Calculated properties

Cd5S4Se in Imm2, -2.4% uniaxial strain along [001] / Stillinger-Weber (force field) / strain energy Es: 3.929 meV per atom / uniaxial tensile stress (negative in compression): -2.025 GPa
ordered Ga0.8Al0.2P0.4As0.6 in R3m, no. 160, -1% biaxial strain in the (0001) plane / PET-OMAD-S (machine-learned potential) / strain energy Es: 2.208 meV per atom / average of the two in-plane principal stresses (tension taken as positive): -1.653 GPa
wurtzite MgTe in P63mc, -1% biaxial strain in the (0001) plane / DFT-PBEsol / strain energy Es: 1.144 meV per atom / average of the two in-plane principal stresses (tension taken as positive): -0.557 GPa
Ge8Si7C in Cm, no. 8, -2.4% uniaxial strain along [001], other dimensions held / PET-OMat-S (machine-learned potential) / strain energy Es: 6.010 meV per atom / uniaxial tensile stress (negative in compression): -3.940 GPa
InScSi2O7 in C2, no. 5, +1% uniaxial strain along [010] / MACE-MPA-0 (machine-learned potential) / strain energy Es: 0.526 meV per atom / uniaxial tensile stress (negative in compression): 1.394 GPa
GeSiN2O in Cc, +1.5% biaxial strain in the (001) plane / MACE-MPA-0 (machine-learned potential) / strain energy Es: 4.392 meV per atom / average of the two in-plane principal stresses (tension taken as positive): 3.533 GPa
ordered Ge1.5Si1.5N4 in R3, no. 146, -0.75% uniaxial strain along [0001] / MACE-MPA-0 (machine-learned potential) / strain energy Es: 0.724 meV per atom / uniaxial tensile stress (negative in compression): -2.911 GPa
wurtzite InN in P63mc, -0.75% biaxial strain in the (0001) plane / PET-OMAD-S (machine-learned potential) / strain energy Es: 1.255 meV per atom / average of the two in-plane principal stresses (tension taken as positive): -1.745 GPa
WTiBi2O8 in C2, no. 5, -1.2% uniaxial strain along [010] / PET-OMat-S+D3(BJ) (machine-learned potential) / strain energy Es: 0.767 meV per atom / uniaxial tensile stress (negative in compression): -1.626 GPa
In2PBr, 2D form, +2.4% biaxial strain in its plane / DFT-PBEsol / strain energy Es: 7.710 meV per atom / average in-plane stress (tensile positive): 1.903 N/m
Ni3Co3P2As4 in Cm, no. 8, +1.6% biaxial strain in the (010) plane / MACE-MPA-0 (machine-learned potential) / strain energy Es: 3.297 meV per atom / average of the two in-plane principal stresses (tension taken as positive): 2.364 GPa
Pt3NiGe2Si2 in Pm, +0.8% biaxial strain in the (010) plane / SevenNet-0 (machine-learned potential) / strain energy Es: 0.465 meV per atom / average of the two in-plane principal stresses (tension taken as positive): 0.627 GPa
Hf3Se5Te, sheet, +1.6% uniaxial strain along a shortest lattice vector, other dimensions held / DFT-PBE / strain energy Es: 2.077 meV per atom / in-plane uniaxial stress (+ tensile, − compressive): 1.013 N/m
ordered Ge0.9375Si0.0625 in P3m1, no. 156, +1.2% biaxial strain in the (0001) plane / PET-OMAD-S (machine-learned potential) / strain energy Es: 2.893 meV per atom / average of the two in-plane principal stresses (tension taken as positive): 1.657 GPa
GeBi2Te4, sheet, +2% biaxial strain in its plane / PET-OMat-S (machine-learned potential) / strain energy Es: 4.278 meV per atom / average in-plane stress (tensile positive): 1.425 N/m
SnRbCsI6 in F-43m, no. 216, +2.25% uniaxial strain along [111] / PET-OMAD-S+D3(BJ) (machine-learned potential) / strain energy Es: 1.773 meV per atom / uniaxial tensile stress (negative in compression): 0.641 GPa